LDA + Kubo-Greenwood on PBEsol geometries predicts that randomly placed W atoms on Al sites in WAl5 (P6_322, no. 182) (6.2 per 100 lattice sites, or 8% of the Al sites, atoms at rest, averaged over directions) (remark: not checked against measurements) has an electrical resistivity in the T → 0 limit of 239 uOhm cm and a residual resistivity per unit defect concentration of 38 μΩ cm per % of sites. DD-r2SCAN gives Te at the O position (TeO) in monoclinic hafnia (P2_1/c, no. 14) (on the O site with 4 Hf neighbours at a mean 2.20 Å, net spin 0 μB at charge +4 and 1 μB at charge +3) (remark: it has rearranged away from the named sites; one charge is never the lowest (negative U); an unsure charge correction; such values missed their lab check) an emission FWHM at 0 K for electron capture in charge state +4 of 0.53 eV. r²SCAN predicts that a Ga atom (bonded to 4 O; 2.96 Å from the defect) at interstitial H (charge -1; as H on metal; nearest metals In at 1.9 Å, In at 2.0 Å, Ga at 2.8 Å, Ga at 3.0 Å and In at 3.5 Å) in a-InGaZnO (In:Ga:Zn = 3:2:1) (remark: not checked against measurements; a learned potential made the glass; the structure isn't a minimum in HSE06; usually not the lowest form at this charge; without the cell's charged background, about 0.2 eV higher per unit of positive charge; with the core hole its sign may differ) has an initial-state gallium 1s core-electron binding energy minus its mean value in the film without defects of 0.07 eV and a Ga 1s BE shift (initial state only, same atom, defective minus pristine) of -0.02 eV. HSE06 ΔSCF on r2SCAN+rVV10 geometries predicts that a Cl atom (bonded to Ta; one of 5 alike) of intact adsorbed TaCl5 on dimerized Si(100) (2×1) fully covered by OH/H pairs, one per dimer, with the OH groups in line along one side of the row (coverage 0.85 per nm²) (remark: its lab check passed, but had no case like this) has a BE(Cl 2p3/2) relative to E_vac of the surface prior to adsorption (single-line experimental calibration) of 203.48 eV. ωB97M-V/SMD//B3LYP-D4 with 12 explicit outer waters plus a DLPNO-CCSD(T) correction found without them gives the aqueous equilibrium [TaO(OH)3(H2O)2] + H2PO2⁻ + H⁺ ⇌ [Ta(H2PO2)(OH)4(H2O)] + H2O (ligand, in any protonation state: hypophosphite) (remark: not checked against measurements, and ωB97M-V/SMD's mean absolute error on binding constants is 1.8 log units) a log K at 25 °C of 2.7. PBEsol on rescaled r2SCAN geometries predicts that O trapped at a vacancy of Sc in scandium trialuminide (Pm-3m, no. 221) (O next to 3 Al, including the vacancy's formation, O taken from O2 gas, removed Sc referred to the pure element) (remark: not checked against measurements) has a heat of solution without zero-point correction of -0.63 eV and a zero-point-corrected dissolution energy (zero-point term from r²SCAN) of -0.59 eV. rev-vdW-DF2//r2SCAN+rVV10 predicts that the reaction HfCl4 → HfCl3* + Cl* on bare (110) face of tungsten (1.13 nm² cell) (remark: r2SCAN+rVV10 missed its lab check on barriers) has an energy barrier with respect to the adsorbed state of 0.12 eV and a transition-state energy relative to the separated reactants of -2.62 eV. LAK on r2SCAN geometries predicts that a Ga atom (with a share of the trapped electrons; neighbours O at 1.90, 1.92 and 1.92 Å; nearest metal Zn at 2.45 Å; 1.6 Å from the defect) at an O vacancy (charge 0; the missing O was bonded to 1 Ga and 2 Zn; nearest metals Zn at 1.6 Å, Ga at 1.6 Å, Zn at 2.2 Å, Zn at 2.6 Å and Ga at 3.3 Å) in a-InGaZnO (In:Ga:Zn = 1:3:6) (remark: such values missed their lab check; a learned potential made the glass) has a C_Q(⁷¹Ga) of -24.2 MHz and an asymmetry parameter of the nuclear quadrupole interaction of 0.23. GGA-PBEsol gives F replacing O in the TiN(001) / a-HfO2 / TiN(001) stack with 5.2 O atoms per nm² in excess (1.9 Å from the electrode's outer plane at interface 1, at a site bonded to 1 Hf + 1 Ti, 8.6×10¹³ per cm²) (remark: one site in one model) a defect-to-electrode electron transfer (Bader charge analysis) of 0.25 and a q_B(F), the net Bader charge of -0.72 e. r²SCAN predicts that Bi-doped Si3Ge (P-4m2, 6.25% of Ge sites substituted, 7.5×10²⁰ cm⁻³) (ordered alloy, periodic array of neutral dopants, at the undoped r2SCAN lattice, no spin-orbit coupling) (remark: the same calculation in HSE06 missed its lab check) has a computed ΔE_g on doping (host-like band edges) of -0.171 eV. GGA-PBEsol gives a single Ir adatom at an A-type step on Ir(111) with Cu in every other edge site (remark: the same calculation in r2SCAN+rVV10 missed its lab check on metal adatoms; the added element's arrangement is assumed) an E_ad at the lower side of the step edge (isolated-atom reference, negative = stable) of -7.576 eV. transition-state theory on optB88-vdW//r2SCAN+rVV10 gives the reaction N-H* + WCl5 → N-WCl4* + HCl at a full inhibitor layer of acetylacetone (enol) (bound by Hacac + NH2* → C5H7O2* + NH3; 3.4 per nm²) on a-Si3N4 slab terminated by NH2 (4.3 nm⁻²) and NH (4.3 nm⁻²) (1.16 nm² cell, gas at 10 Pa) (remark: not checked against measurements; a structure isn't fully relaxed; from a constrained structure, not a true saddle; its edge-sharing tetrahedra may be unusually reactive; one patch of a glass that a learned potential made; other bonds change too; the slab has a lower form; with estimated vibrations) a log10(k/s⁻¹) from the adsorbed state at 400 °C of -20.5. transition-state theory on ωB97M-V//r2SCAN+rVV10 gives H2O adsorbed on a full inhibitor layer of trimethoxy(propyl)silane (bound by Si(nPr)(OMe)3 + H* → SiC5H13O2* + CH4O; 2.0 per nm²) on amorphous TiO2 with 4.1 OH/nm² (1.46 nm² cell, gas at 10 Pa) (remark: r2SCAN+rVV10 missed its lab check on layers' densities and losses; one patch of a glass that a learned potential made; the reference surface relaxed to a lower form) a log10 θ_eq of the intact molecule at 250 °C, neglecting reactions of -3.9. PBE0-D3(BJ)//ωB97X-D3(BJ) predicts that the gas-phase dissociative ionization e⁻ + ZrCl(NMe2)2 → Zr(NMe2)2 + Cl⁺ + 2 e⁻ (remark: not checked against measurements; a ground state's spin is unsure) has a thermodynamic threshold (T = 0 K) of 18.43 eV. harmonic transition-state theory on optB88-vdW//rev-vdW-DF2 gives the dissociation of adsorbed MoNBr2 into adsorbed MoNBr and Br on Mo/N-terminated β-Mo2N(001) (remark: the same calculation in rev-vdW-DF2 missed its lab check on barriers; the saddle has no imaginary mode on a rigid slab; an earlier saddle may be higher) a lg(k_fwd/s⁻¹) at 200 °C of 10.9, a lg(k_fwd/s⁻¹) at 300 °C of 11.3, a lg(k_fwd/s⁻¹) at 400 °C of 11.5 and a log10 of the site-normalized backward rate constant in s⁻¹ at unit coverages, 300 °C of 6.9. harmonic transition-state theory on r2SCAN+rVV10//rev-vdW-DF2 predicts that the reaction Ti(CH3CH(CH2)CH3)(CH3)Cl2* + H* → Ti(CH3)Cl2* + CH3CH(CH3)CH3* on Al-terminated γ-TiAl(110) (remark: the same calculation in rev-vdW-DF2 missed its lab check on barriers; the energy of spin polarization is rev-vdW-DF2's; a much lower path may exist; the slab's lower magnetic state isn't used) has a log10 of the site-normalized backward rate constant in s⁻¹ at unit coverages, 300 °C of 1.1.